A 2D sheet of ZrSSe (two layers, parallel, Se over Zr) was studied in r2SCAN (remark: doubtful), where its electron affinity χ equals 5.2 eV. Within PET-OMat-S (machine-learned potential), Ga4SbPAs2 (Pm) (1 + 1 superlattice) is found to have a shear modulus (VRH average) of 36.54 GPa and an E_VRH of 90.41 GPa. A sheet of WSSe was studied in PBE (remark: doubtful), where its electron affinity χ equals 3.2 eV. Cd3SSe2 (Imm2) was studied in PBEsol, where its enthalpy of formation equals -0.6 eV atom⁻¹. Within r2SCAN+D3(BJ), Be4IBr6Cl (Pm) (2 + 2 superlattice) is found to have a V/N of 27 A^3/atom. Within mBJ, SrZnNF (P4/nmm) is found to have a theoretical electronic band gap of 2.4 eV. rutile NbO2 (P42/mnm) was studied in PBEsol, where its DOS near EF (about ±0.4 eV) equals 0.463 states/eV per atom. HfVCN (P4/mmm) was studied in PET-OMat-S (machine-learned potential), where its enthalpy of formation equals -1.0 eV atom⁻¹. Within BLYP, CrFeN2 (P3m1) is found to have a DOS near EF (about ±0.4 eV) of 0.708 states/eV per atom, a spin polarisation of the electronic states near the Fermi level of 2.77 % and a largest single-site spin moment (m_max) of 1.793 μB. MgGeP2 (I-42d) was studied in PBEsol, where its hole conductivity effective mass (directional harmonic mean) equals 0.266 m0. Within r2SCAN, Pb2CSn (P3m1) is found to have a V/N of 26 A^3/atom. Within PET-OMat-S (machine-learned potential), Zr2NiPtGe2 (P-4m2) (1 + 1 superlattice) is found to have an enthalpy of formation of -0.9 eV atom⁻¹. A sheet of InGaSSe (two layers, turned 180°, Se over In) was studied in r2SCAN+D3(BJ) (remark: doubtful), where its valence band maximum below the vacuum level equals 6.4 eV. A 2D sheet of InGaSTe (two layers, parallel, S over Ga) was studied in PBE+D3(BJ) (remark: doubtful), where its valence band maximum below the vacuum level equals 4.7 eV. A 2D sheet of InGaSeTe was studied in LAK (remark: doubtful), where its valence band maximum below the vacuum level equals 5.1 eV. D022 NbGa3 was studied in PET-OMat-S (machine-learned potential), where its enthalpy of formation equals -0.3 eV atom⁻¹. Within PBEsol, MnCdAsI (P3m1) is found to have a DOS near EF (about ±0.4 eV) of 0.430 states/eV per atom, a spin polarisation of the electronic states near the Fermi level of -19.15 % and a largest single-site spin moment (m_max) of 4.131 μB. Within PBE, MnCoPtNi (Pmmm) is found to have a unit-cell edge length a of 3.687 Å, a b of 3.697 Å, a lattice parameter c of 3.720 Å, a crystallographic density Dx of 12.04 g/cc, an avg. NN distance rNN of 2.611 Å and an average bond length from Mn to its 12 closest atoms of 2.617 Å. Si2N2O (Cmc21) was studied in RPBE, where its conduction-band effective mass equals 0.45 m0. Within LDA, a sheet of VPO3 (two layers, parallel, O over a deeper O) (remark: doubtful: the run may have ended in a false, metastable or unconverged electronic or spin state) is found to have a largest single-site spin moment (m_max) of 0.000 μB. In2AlGaP4 (P-4m2) (1 + 1 superlattice) was studied in PBEsol, where its V/N equals 23 A^3/atom. A 2D sheet of MoS2 (two layers, parallel, S over S) was studied in rev-vdW-DF2, where its theoretical electronic band gap equals 1.5 eV. A 2D sheet of PbSe (two layers, parallel, Pb over Se) was studied in WC, where its theoretical electronic band gap equals 0.5 eV. HCdOCl (P63mc) was studied in GW (G₀W₀@PBE), where its theoretical electronic band gap equals 4.4 eV.